Crystal, Symmetry, Method, Result
Pb3Cr2O6, R-3c, PBE+U, lattice constant a 10.23 Å; lattice constant c 10.81 Å
cubic HgPbZn2, F-43m, DFT (PBEsol), lattice constant a 6.987 Å; density 10.49 g/cm³; mean distance to the nearest neighbour 3.025 Å